DFT results

Task: estimate the DFT (r2SCAN) result for NiVZn [I4mm, No. 107].
Answer: plasma frequency 3.69 eV, rms Fermi velocity 3.01 ×10⁵ m/s, resistivity times mean free path 11.7 ×10⁻¹⁶ Ω m², lowest plasma frequency 3.65 eV, highest plasma frequency 3.77 eV and resistivity times mean free path along best axis 11.4 ×10⁻¹⁶ Ω m²

Task: estimate the DFT (r2SCAN) result for Sc4NiAg3 [P4/mmm].
Answer: plasma frequency 5.26 eV, rms Fermi velocity 5.27 ×10⁵ m/s and resistivity times mean free path 9.75 ×10⁻¹⁶ Ω m²

Q: What does DFT (r2SCAN) give for InO₆PtTe [P4₂nm, No. 102]?
A: The plasma frequency is 2.41 eV, the rms Fermi velocity is 4.07 ×10⁵ m/s, the resistivity times mean free path is 34.9 ×10⁻¹⁶ Ω m², the lowest plasma frequency is 1.01 eV, the highest plasma frequency is 2.86 eV and the resistivity times mean free path along best axis is 24.7 ×10⁻¹⁶ Ω m².

Task: estimate the DFT (r2SCAN) result for GaHfZn [P6₃/mmc, No. 194].
Answer: plasma frequency 4.40 eV, rms Fermi velocity 6.17 ×10⁵ m/s, resistivity times mean free path 17.0 ×10⁻¹⁶ Ω m², lowest plasma frequency 3.38 eV, highest plasma frequency 5.94 eV and resistivity times mean free path along best axis 10.6 ×10⁻¹⁶ Ω m²

Q: What does DFT (r2SCAN) give for GaRh2O6 [P42/mnm]?
A: The plasma frequency is 0.78 eV, the rms Fermi velocity is 1.16 ×10⁵ m/s, the resistivity times mean free path is 98.7 ×10⁻¹⁶ Ω m², the lowest plasma frequency is 0.75 eV, the highest plasma frequency is 0.86 eV and the resistivity times mean free path along best axis is 80.7 ×10⁻¹⁶ Ω m².

Task: estimate the r2SCAN+rVV10 result for Se₃TaV [C2/m, No. 12].
Answer: plasma frequency 0.62 eV, rms Fermi velocity 1.36 ×10⁵ m/s, resistivity times mean free path 193 ×10⁻¹⁶ Ω m², lowest plasma frequency 0.48 eV, highest plasma frequency 0.74 eV and resistivity times mean free path along best axis 158 ×10⁻¹⁶ Ω m²

Task: estimate the r2SCAN+rVV10 result for BaSb₃Zn₃ [R3̄, No. 148].
Answer: plasma frequency 2.39 eV, rms Fermi velocity 4.40 ×10⁵ m/s, resistivity times mean free path 42.9 ×10⁻¹⁶ Ω m², lowest plasma frequency 1.41 eV, highest plasma frequency 2.75 eV and resistivity times mean free path along best axis 32.0 ×10⁻¹⁶ Ω m²

Task: estimate the DFT (r2SCAN) result for Ni₄Y₃ [Immm, No. 71].
Answer: plasma frequency 3.15 eV, rms Fermi velocity 3.07 ×10⁵ m/s, resistivity times mean free path 17.1 ×10⁻¹⁶ Ω m², lowest plasma frequency 1.89 eV, highest plasma frequency 3.93 eV and resistivity times mean free path along best axis 12.6 ×10⁻¹⁶ Ω m²